Relaxed structures from a DFT study of the reaction (O)2BCl* + H2O → (O)2B(OH)* + HCl (co-reactant's ligand exchange; following O-H* + BCl3 → O-BCl2* + HCl and then O-H* + O-BCl2* → (O)2BCl* + HCl; the grafted B is bonded to two O of the surface) on amorphous SiO2 with 4.1 OH per nm²

They can include metastable forms, forms that only their symmetry keeps from distorting, and reference structures, such as a clean host or a free molecule. Many lattices were held, and may come from another functional. Learned potentials proposed many of the starting structures, and made any amorphous part.

A slab (1 B, 1 Cl, 12 H, 61 O and 29 Si atoms), relaxed in r2SCAN+rVV10 with the first 34 atoms held:
104
Lattice="12.0481 0 0 -0.1842 12.0409 0 0 0 25" pbc="T T F"
H 6.495 8.504 6
H 1.397 2.37 6.221
H 5.891 4.253 6.189
H 11.44 11.547 6.236
O 0.269 11.59 6.618
O 0.771 2.226 6.933
O 8.161 3.645 7.092
H 10.634 4.226 7.212
Si 6.606 3.958 7.436
Si 6.571 8.685 7.449
Si 0.771 0.764 7.654
O 7.192 10.182 7.744
H 2.94 4.14 7.884
Si 9.444 3.98 8.027
O 5.941 2.668 8.148
O 7.549 7.546 8.092
O 5.076 8.57 8.086
O 2.237 0.405 8.21
O 6.488 5.182 8.481
O 9.145 0.083 8.704
O 11.695 0.874 8.784
O 9.067 5.368 8.81
O 3.884 10.753 8.875
O 9.703 2.679 8.951
Si 7.654 6.183 8.968
Si 7.948 10.878 9
Si 3.326 0.06 9.346
Si 10.2 1.178 9.301
Si 4.285 9.267 9.312
O 8.806 9.659 9.647
O 2.968 8.441 9.835
O 6.863 11.426 10.101
O 5.329 9.28 10.562
O 2.308 11.819 10.685
Si 3.011 4.312 9.335
O 3.013 5.905 9.486
O 4.47 1.164 9.658
Si 5.359 2.516 9.664
O 4.375 3.744 9.99
O 1.792 3.638 10.173
O 7.304 6.455 10.516
Si 2.856 7.035 10.602
O 6.532 2.615 10.793
O 10.354 1.086 10.901
Si 9.185 9.464 11.213
O 1.422 6.818 11.331
O 10.672 10.016 11.445
O 11.725 3.288 11.587
O 4.143 7.046 11.603
Si 1.299 3.355 11.691
O 9.018 7.95 11.725
Si 7.106 11.494 11.711
O 9.047 3.176 11.752
Si 10.448 2.361 11.892
Si 4.996 8.403 11.932
Si 7.609 2.44 11.991
Si 7.69 7.04 11.966
Si 2.004 0.318 12.125
O 7.976 0.866 12.055
O 8.152 10.337 12.098
O 1.965 1.956 12.218
O 0.3 11.874 12.323
O 6.437 7.946 12.529
O 1.643 4.611 12.689
Si 11.441 10.613 12.728
O 5.856 11.364 12.73
Si 1.149 6.173 12.805
O 4.026 9.278 12.887
O 8.029 5.859 12.999
O 0.342 9.405 13.215
O 2.745 11.647 13.246
O 10.732 1.801 13.393
O 11.681 6.251 13.384
O 7.128 2.822 13.487
O 1.933 7.217 13.793
O 10.343 11.199 13.804
Si 3.388 10.326 13.953
Si 1.16 8.559 14.338
Si 10.253 0.633 14.43
H 11.378 3.02 14.39
Si 5.955 11.386 14.39
Si 8.592 5.786 14.53
H 7.464 9.725 14.472
O 9.566 7.104 14.71
O 9.558 4.479 14.768
O 6.221 0.853 14.936
O 8.772 1.072 14.859
Si 7.394 1.956 14.858
Si 11.148 6.774 14.873
O 2.288 9.57 14.882
O 7.231 10.549 14.911
O 4.561 10.796 14.937
O 11.655 3.378 15.268
O 0.003 8.045 15.351
O 7.376 5.839 15.58
O 11.273 0.823 15.702
H 11.674 2.563 15.824
B 10.586 4.433 15.769
H 7.047 4.976 15.875
O 11.302 5.617 15.981
O 7.298 2.961 16.111
H 11.163 0.264 16.477
H 8.112 3.109 16.633
Cl 9.987 3.689 17.416

A slab (1 B, 1 Cl, 12 H, 61 O and 29 Si atoms), relaxed in r2SCAN+rVV10 with the first 34 atoms held:
104
Lattice="12.0481 0 0 -0.1842 12.0409 0 0 0 25" pbc="T T F"
H 6.495 8.504 6
H 1.397 2.37 6.221
H 5.891 4.253 6.189
H 11.44 11.547 6.236
O 0.269 11.59 6.618
O 0.771 2.226 6.933
O 8.161 3.645 7.092
H 10.634 4.226 7.212
Si 6.606 3.958 7.436
Si 6.571 8.685 7.449
Si 0.771 0.764 7.654
O 7.192 10.182 7.744
H 2.94 4.14 7.884
Si 9.444 3.98 8.027
O 5.941 2.668 8.148
O 7.549 7.546 8.092
O 5.076 8.57 8.086
O 2.237 0.405 8.21
O 6.488 5.182 8.481
O 9.145 0.083 8.704
O 11.695 0.874 8.784
O 9.067 5.368 8.81
O 3.884 10.753 8.875
O 9.703 2.679 8.951
Si 7.654 6.183 8.968
Si 7.948 10.878 9
Si 3.326 0.06 9.346
Si 10.2 1.178 9.301
Si 4.285 9.267 9.312
O 8.806 9.659 9.647
O 2.968 8.441 9.835
O 6.863 11.426 10.101
O 5.329 9.28 10.562
O 2.308 11.819 10.685
Si 3.01 4.311 9.336
O 3.009 5.904 9.487
O 4.469 1.164 9.659
Si 5.359 2.516 9.664
O 4.375 3.746 9.99
O 1.792 3.634 10.173
O 7.304 6.454 10.516
Si 2.855 7.035 10.603
O 6.532 2.617 10.793
O 10.354 1.085 10.901
Si 9.187 9.464 11.213
O 1.422 6.82 11.332
O 10.675 10.015 11.445
O 11.725 3.287 11.587
O 4.143 7.045 11.601
Si 1.299 3.354 11.692
O 9.018 7.95 11.725
Si 7.107 11.493 11.712
O 9.047 3.176 11.752
Si 10.447 2.36 11.892
Si 4.996 8.402 11.931
Si 7.608 2.441 11.991
Si 7.69 7.041 11.966
Si 2.005 0.317 12.126
O 7.975 0.867 12.054
O 8.155 10.339 12.097
O 1.964 1.955 12.22
O 0.302 11.872 12.326
O 6.438 7.947 12.53
O 1.641 4.611 12.689
Si 11.441 10.611 12.73
O 5.858 11.361 12.732
Si 1.149 6.174 12.806
O 4.026 9.276 12.886
O 8.029 5.86 13.001
O 0.34 9.403 13.219
O 2.749 11.647 13.246
O 10.732 1.799 13.393
O 11.68 6.252 13.385
O 7.126 2.822 13.487
O 1.934 7.215 13.794
O 10.343 11.199 13.804
Si 3.39 10.325 13.953
Si 1.162 8.557 14.34
Si 10.251 0.631 14.43
H 11.368 3.017 14.391
Si 5.957 11.384 14.392
Si 8.59 5.788 14.532
H 7.451 9.712 14.5
O 9.566 7.105 14.713
O 9.553 4.48 14.771
O 6.221 0.852 14.937
O 8.771 1.073 14.858
Si 7.392 1.957 14.858
Si 11.149 6.774 14.875
O 2.29 9.567 14.882
O 7.235 10.552 14.917
O 4.562 10.793 14.938
O 11.648 3.376 15.269
O 0.006 8.041 15.354
O 7.373 5.845 15.58
O 11.268 0.82 15.705
H 11.67 2.562 15.825
B 10.582 4.433 15.771
H 7.037 4.984 15.871
O 11.301 5.616 15.982
O 7.293 2.961 16.111
H 11.135 0.279 16.488
H 8.108 3.115 16.631
Cl 9.983 3.692 17.419

A slab (1 B, 1 Cl, 12 H, 61 O and 29 Si atoms), relaxed in r2SCAN+rVV10 with the first 34 atoms held:
104
Lattice="12.0481 0 0 -0.1842 12.0409 0 0 0 25" pbc="T T F"
H 6.495 8.504 6
H 1.397 2.37 6.221
H 5.891 4.253 6.189
H 11.44 11.547 6.236
O 0.269 11.59 6.618
O 0.771 2.226 6.933
O 8.161 3.645 7.092
H 10.634 4.226 7.212
Si 6.606 3.958 7.436
Si 6.571 8.685 7.449
Si 0.771 0.764 7.654
O 7.192 10.182 7.744
H 2.94 4.14 7.884
Si 9.444 3.98 8.027
O 5.941 2.668 8.148
O 7.549 7.546 8.092
O 5.076 8.57 8.086
O 2.237 0.405 8.21
O 6.488 5.182 8.481
O 9.145 0.083 8.704
O 11.695 0.874 8.784
O 9.067 5.368 8.81
O 3.884 10.753 8.875
O 9.703 2.679 8.951
Si 7.654 6.183 8.968
Si 7.948 10.878 9
Si 3.326 0.06 9.346
Si 10.2 1.178 9.301
Si 4.285 9.267 9.312
O 8.806 9.659 9.647
O 2.968 8.441 9.835
O 6.863 11.426 10.101
O 5.329 9.28 10.562
O 2.308 11.819 10.685
Si 3.013 4.297 9.33
O 3.019 5.894 9.452
O 4.472 1.162 9.658
Si 5.364 2.514 9.669
O 4.379 3.745 9.99
O 1.799 3.611 10.161
O 7.31 6.416 10.534
Si 2.857 7.018 10.568
O 6.525 2.616 10.809
O 10.336 1.088 10.905
Si 9.203 9.477 11.214
O 1.412 6.793 11.272
O 11.718 3.27 11.547
O 10.686 10.002 11.506
O 4.14 7.025 11.575
Si 1.286 3.319 11.674
O 8.999 7.958 11.701
Si 7.105 11.482 11.705
O 9.028 3.176 11.767
Si 10.438 2.359 11.917
Si 4.958 8.402 11.911
Si 7.595 2.435 12.02
Si 7.653 7.086 11.954
Si 2.011 0.292 12.141
O 7.938 0.856 12.074
O 8.185 10.359 12.103
O 1.954 1.928 12.214
O 0.33 11.807 12.377
O 6.403 7.986 12.504
O 1.66 4.585 12.655
Si 1.171 6.141 12.742
O 5.857 11.262 12.707
O 3.953 9.25 12.845
Si 11.413 10.606 12.82
O 7.957 6.039 13.152
O 11.694 6.202 13.318
O 2.772 11.632 13.265
O 10.696 1.844 13.415
O 0.227 9.35 13.372
O 7.116 2.793 13.522
O 1.955 7.194 13.715
O 10.337 11.253 13.872
Si 3.376 10.286 13.953
Si 1.178 8.487 14.366
Si 5.968 11.245 14.359
Si 10.292 0.717 14.506
H 8.031 10.368 14.519
O 9.692 7.362 14.633
Si 8.337 6.455 14.676
Si 11.168 6.718 14.78
O 6.242 0.708 14.876
O 8.757 1.043 14.895
Si 7.351 1.886 14.882
O 2.292 9.516 14.89
O 7.137 10.221 14.857
O 4.588 10.655 14.935
H 7.003 8.18 15.248
O 7.148 7.237 15.442
O 0.148 7.798 15.424
O 8.694 5.121 15.552
O 11.266 0.77 15.79
O 11.049 5.429 15.775
B 9.895 4.793 16.1
H 5.937 5.876 16.091
O 7.195 2.773 16.19
H 6.686 3.612 16.17
O 5.598 4.969 16.167
H 11.164 1.524 16.382
H 4.963 4.981 16.888
Cl 10.004 3.516 17.314

A slab (1 B, 11 H, 61 O and 29 Si atoms), relaxed in r2SCAN+rVV10 with the first 34 atoms held:
102
Lattice="12.0481 0 0 -0.1842 12.0409 0 0 0 25" pbc="T T F"
H 6.495 8.504 6
H 1.397 2.37 6.221
H 5.891 4.253 6.189
H 11.44 11.547 6.236
O 0.269 11.59 6.618
O 0.771 2.226 6.933
O 8.161 3.645 7.092
H 10.634 4.226 7.212
Si 6.606 3.958 7.436
Si 6.571 8.685 7.449
Si 0.771 0.764 7.654
O 7.192 10.182 7.744
H 2.94 4.14 7.884
Si 9.444 3.98 8.027
O 5.941 2.668 8.148
O 7.549 7.546 8.092
O 5.076 8.57 8.086
O 2.237 0.405 8.21
O 6.488 5.182 8.481
O 9.145 0.083 8.704
O 11.695 0.874 8.784
O 9.067 5.368 8.81
O 3.884 10.753 8.875
O 9.703 2.679 8.951
Si 7.654 6.183 8.968
Si 7.948 10.878 9
Si 3.326 0.06 9.346
Si 10.2 1.178 9.301
Si 4.285 9.267 9.312
O 8.806 9.659 9.647
O 2.968 8.441 9.835
O 6.863 11.426 10.101
O 5.329 9.28 10.562
O 2.308 11.819 10.685
Si 3.014 4.296 9.332
O 3.011 5.893 9.462
O 4.473 1.163 9.661
Si 5.365 2.516 9.669
O 4.384 3.748 9.991
O 1.807 3.595 10.16
O 7.306 6.415 10.533
Si 2.852 7.021 10.576
O 6.535 2.621 10.804
O 10.347 1.086 10.903
Si 9.199 9.468 11.212
O 1.411 6.795 11.287
O 10.689 9.984 11.489
O 11.729 3.267 11.553
O 4.137 7.031 11.581
Si 1.297 3.315 11.677
O 8.997 7.951 11.696
Si 7.11 11.485 11.706
O 9.05 3.174 11.779
Si 10.458 2.348 11.924
Si 4.961 8.404 11.914
O 7.963 0.858 12.047
Si 7.615 2.432 12.002
Si 7.65 7.081 11.956
Si 2.012 0.287 12.14
O 8.184 10.357 12.106
O 1.957 1.92 12.221
O 0.333 11.791 12.365
O 6.408 7.997 12.497
O 1.68 4.579 12.651
O 5.87 11.317 12.732
Si 1.175 6.131 12.755
Si 11.436 10.569 12.796
O 3.97 9.262 12.855
O 7.941 6.037 13.153
O 11.702 6.185 13.333
O 0.26 9.322 13.341
O 2.761 11.628 13.272
O 10.729 1.809 13.412
O 7.131 2.768 13.513
O 1.972 7.174 13.728
O 10.377 11.205 13.873
Si 3.374 10.285 13.961
Si 1.183 8.46 14.368
Si 5.964 11.27 14.385
Si 10.325 0.676 14.493
H 8.007 10.345 14.475
O 9.685 7.352 14.62
Si 8.306 6.476 14.686
O 8.775 0.975 14.836
Si 11.151 6.691 14.798
Si 7.401 1.853 14.852
O 2.286 9.511 14.893
O 7.13 10.241 14.867
O 4.574 10.691 14.944
O 6.255 0.726 14.953
H 7.001 8.219 15.25
O 7.132 7.275 15.427
O 0.136 7.791 15.417
O 8.633 5.118 15.537
O 11.187 0.833 15.842
O 11.005 5.418 15.785
H 7.43 3.762 15.955
H 11.883 0.209 16.053
O 7.33 2.813 16.147
B 9.866 4.703 16.056
O 9.965 3.601 16.813
H 9.128 3.124 16.92

A slab (1 B, 11 H, 61 O and 29 Si atoms), relaxed in r2SCAN+rVV10 with the first 34 atoms held:
102
Lattice="12.0481 0 0 -0.1842 12.0409 0 0 0 25" pbc="T T F"
H 6.495 8.504 6
H 1.397 2.37 6.221
H 5.891 4.253 6.189
H 11.44 11.547 6.236
O 0.269 11.59 6.618
O 0.771 2.226 6.933
O 8.161 3.645 7.092
H 10.634 4.226 7.212
Si 6.606 3.958 7.436
Si 6.571 8.685 7.449
Si 0.771 0.764 7.654
O 7.192 10.182 7.744
H 2.94 4.14 7.884
Si 9.444 3.98 8.027
O 5.941 2.668 8.148
O 7.549 7.546 8.092
O 5.076 8.57 8.086
O 2.237 0.405 8.21
O 6.488 5.182 8.481
O 9.145 0.083 8.704
O 11.695 0.874 8.784
O 9.067 5.368 8.81
O 3.884 10.753 8.875
O 9.703 2.679 8.951
Si 7.654 6.183 8.968
Si 7.948 10.878 9
Si 3.326 0.06 9.346
Si 10.2 1.178 9.301
Si 4.285 9.267 9.312
O 8.806 9.659 9.647
O 2.968 8.441 9.835
O 6.863 11.426 10.101
O 5.329 9.28 10.562
O 2.308 11.819 10.685
Si 3.012 4.297 9.328
O 3.021 5.894 9.451
O 4.473 1.162 9.659
Si 5.361 2.516 9.666
O 4.38 3.746 9.991
O 1.802 3.6 10.154
O 7.308 6.416 10.533
Si 2.856 7.018 10.567
O 6.526 2.627 10.804
O 10.338 1.088 10.903
Si 9.197 9.474 11.217
O 1.411 6.786 11.266
O 11.723 3.269 11.541
O 10.68 9.995 11.518
O 4.138 7.027 11.576
Si 1.292 3.311 11.669
O 8.995 7.956 11.701
Si 7.104 11.486 11.707
O 9.037 3.183 11.764
Si 10.445 2.359 11.911
Si 4.958 8.402 11.913
Si 7.606 2.438 11.998
Si 7.65 7.084 11.956
Si 2.007 0.282 12.142
O 7.948 0.863 12.051
O 8.179 10.361 12.107
O 1.95 1.917 12.215
O 0.329 11.789 12.368
O 6.404 7.992 12.5
O 1.673 4.575 12.646
Si 1.171 6.128 12.734
O 5.862 11.307 12.729
Si 11.428 10.579 12.828
O 3.965 9.256 12.853
O 7.945 6.036 13.151
O 11.693 6.185 13.299
O 2.758 11.619 13.27
O 10.698 1.838 13.407
O 0.234 9.32 13.375
O 7.127 2.778 13.514
O 1.962 7.172 13.709
O 10.382 11.234 13.904
Si 3.363 10.274 13.962
Si 1.175 8.449 14.376
Si 5.951 11.262 14.381
Si 10.321 0.705 14.5
O 9.693 7.324 14.639
H 8.016 10.392 14.556
Si 8.31 6.457 14.686
O 8.752 0.96 14.832
Si 7.383 1.84 14.837
Si 11.16 6.66 14.778
O 6.228 0.727 14.935
O 2.288 9.488 14.894
O 7.119 10.245 14.881
O 4.567 10.678 14.943
H 6.99 8.182 15.264
O 7.137 7.241 15.444
O 0.147 7.74 15.421
O 8.641 5.085 15.521
O 11.024 5.34 15.717
O 11.24 0.843 15.811
B 9.884 4.621 15.946
H 7.349 3.738 15.971
O 7.334 2.785 16.151
H 11.157 1.685 16.282
O 9.983 3.431 16.587
H 9.105 3.022 16.706

A slab (1 B, 11 H, 61 O and 29 Si atoms), relaxed in r2SCAN+rVV10 with the first 34 atoms held:
102
Lattice="12.0481 0 0 -0.1842 12.0409 0 0 0 25" pbc="T T F"
H 6.495 8.504 6
H 1.397 2.37 6.221
H 5.891 4.253 6.189
H 11.44 11.547 6.236
O 0.269 11.59 6.618
O 0.771 2.226 6.933
O 8.161 3.645 7.092
H 10.634 4.226 7.212
Si 6.606 3.958 7.436
Si 6.571 8.685 7.449
Si 0.771 0.764 7.654
O 7.192 10.182 7.744
H 2.94 4.14 7.884
Si 9.444 3.98 8.027
O 5.941 2.668 8.148
O 7.549 7.546 8.092
O 5.076 8.57 8.086
O 2.237 0.405 8.21
O 6.488 5.182 8.481
O 9.145 0.083 8.704
O 11.695 0.874 8.784
O 9.067 5.368 8.81
O 3.884 10.753 8.875
O 9.703 2.679 8.951
Si 7.654 6.183 8.968
Si 7.948 10.878 9
Si 3.326 0.06 9.346
Si 10.2 1.178 9.301
Si 4.285 9.267 9.312
O 8.806 9.659 9.647
O 2.968 8.441 9.835
O 6.863 11.426 10.101
O 5.329 9.28 10.562
O 2.308 11.819 10.685
Si 3.016 4.301 9.331
O 3.028 5.896 9.466
O 4.473 1.161 9.658
Si 5.362 2.514 9.665
O 4.381 3.743 9.992
O 1.802 3.616 10.162
O 7.297 6.456 10.513
Si 2.86 7.024 10.578
O 6.533 2.619 10.795
O 10.338 1.087 10.902
Si 9.177 9.469 11.219
O 1.412 6.8 11.276
O 11.72 3.273 11.544
O 10.662 10.001 11.484
O 4.132 7.04 11.595
Si 1.287 3.322 11.673
O 8.997 7.956 11.739
Si 7.09 11.502 11.708
O 9.043 3.179 11.762
Si 10.448 2.354 11.917
Si 4.978 8.402 11.929
Si 7.607 2.446 11.998
Si 7.662 7.055 11.957
Si 1.994 0.294 12.131
O 7.954 0.869 12.067
O 8.142 10.347 12.108
O 1.953 1.931 12.215
O 0.301 11.828 12.328
O 6.414 7.942 12.525
O 1.648 4.588 12.66
Si 1.148 6.143 12.738
O 5.834 11.358 12.715
Si 11.412 10.608 12.778
O 4.006 9.265 12.886
O 7.99 5.869 12.997
O 11.661 6.209 13.29
O 0.258 9.371 13.314
O 2.724 11.614 13.259
O 10.725 1.822 13.407
O 7.112 2.827 13.496
O 1.915 7.182 13.74
O 10.333 11.23 13.836
Si 3.369 10.297 13.968
H 7.848 10.196 14.249
Si 1.145 8.497 14.352
Si 5.935 11.355 14.375
Si 10.289 0.681 14.474
Si 8.51 5.771 14.522
Si 7.384 1.924 14.843
O 9.381 4.392 14.791
Si 11.172 6.64 14.799
O 9.589 6.986 14.762
O 6.2 0.832 14.914
O 8.763 1.067 14.858
O 2.281 9.502 14.889
O 7.15 10.422 14.874
O 4.542 10.779 14.946
O 0.043 7.85 15.372
O 7.311 5.842 15.591
B 10.387 4.358 15.72
O 11.225 0.72 15.788
O 11.34 5.335 15.787
H 6.958 4.979 15.855
O 7.287 2.915 16.129
H 11.061 1.506 16.324
H 8.095 2.963 16.655
O 10.394 3.343 16.652
H 11.073 3.517 17.315
